Computed values

| formula | space group | case | method | result | lab value |
|---|---|---|---|---|---|
| BaPt2Al2 | I4/mmm | - | AM05 | atomic volume 21 Å³ per atom | - |
| wurtzite CdS | - | -2.25% uniaxial strain along [1-100], other dimensions held | HISS+SOC | calculated band gap 2.7 eV | unstrained CdS (P63mc): band gap = 2.4 eV (bulk) |
| BaLi2Te2 | I4/mmm | - | PBEsol | atomic volume 27 Å³ per atom | - |
| InAl4Sb5 | I-4m2 | - | MACE-MPA-0 (machine-learned potential) | C44 30.57 GPa; polycrystalline Poisson's ratio ν (Hill average) 0.298; hardness (Vickers, empirical estimate) 3.530 GPa; longitudinal wave velocity of the polycrystalline aggregate 4.275 km/s; shear sound speed (polycrystalline) 2.292 km/s; θD^el 242.5 K | - |